We ran r2SCAN+D3(BJ) on TiSSe (P-3m1) (remark: without LO-TO splitting) and found that its ω_max(Γ) is 376 cm^-1. When HfInSeS (R3m, no. 160) is calculated with BEEF-vdW, the atomic volume is 25.8 A^3/atom. We ran PBEsol on Ta3W2 (R-3m) and found that its frequency of the lowest Γ-point optical mode (negative values denote imaginary frequencies) is 145.7 cm^-1. When TiPd2 (I4/mmm, no. 139) (-1% uniaxial strain along [001]) is calculated with r²SCAN, the electronic density of states near the Fermi level (within about 0.2 eV) is 0.648 states/eV per atom, the average band velocity magnitude at E_F is 3.277 10⁵ m/s, the elastic strain energy is 0.629 meV per atom and the uniaxial stress (tension positive) is -1.425 GPa. When MnNi4 (I4/m, no. 87) is calculated with r²SCAN, the magnetic moment per atom is 1.29 Bohr magnetons per atom. Measurements on Ni0.8Mn0.2 (alloy) find a saturation moment per atom of 0.43 μB (96 K, at elevated temperature, not extrapolated to 0 K, magnetization). When K4SSe (R-3m) is calculated with PET-OMAD-S+D3(BJ) (machine-learned potential) (remark: without LO-TO splitting), the ω_max(Γ) is 189 cm^-1. We ran GFN1-xTB (tight binding) on WMo3Se8 (P-6m2) (remark: doubtful: it relaxed to a cell whose proportions differ from the given one's by over 8%; without LO-TO splitting) and found that its ω_max(Γ) is 302 cm^-1. When TiSnO4 (I41md, no. 109) is calculated with LDA, the low-frequency dielectric constant is 55.2. We ran r²SCAN on InAl3N3As (R3m, no. 160) (+0.75% biaxial strain in the (0001) plane) and found that its electronic density of states near the Fermi level (within about 0.2 eV) is 0.100 states/eV per atom, its elastic strain energy is 1.066 meV per atom and its average in-plane stress (tensile positive) is 1.711 GPa. We ran r²SCAN on Ba2CaSb2 (P-3m1, no. 164) and found that its formation energy from the elements is -1.17 eV atom⁻¹. When AgAsO3 (C2/m, no. 12) is calculated with HISS (remark: doubtful), the hole effective mass m_h* harmonically averaged over directions is 1.091 m0. When ZrNiCuAl (F-43m) is calculated with SCAN, the electronic density of states near the Fermi level (within about 0.2 eV) is 0.419 states/eV per atom and the average band velocity magnitude at E_F is 4.021 10⁵ m/s. We ran LDA on TaGaAs (P4/nmm, no. 129) and found that its electronic density of states near the Fermi level (within about 0.2 eV) is 0.372 states/eV per atom. We ran optB86b-vdW on ZrTa2W3 (P4/mmm) and found that its atomic volume is 17.3 A^3/atom. We ran PBEsol on MoRhAg (Imm2) and found that its Voigt-Reuss-Hill Poisson ratio ν_VRH is 0.307, its longitudinal sound speed in the polycrystalline material is 5.644 km s⁻¹, its polycrystalline shear wave velocity is 2.978 km s⁻¹ and its Debye temperature from elastic constants is 403.2 K. We ran HSE06 on CuSnAsSe (R3m, no. 160) (on the lattice of CuGeAsSe) (remark: doubtful) and found that its computed bandgap energy is 0.45 eV.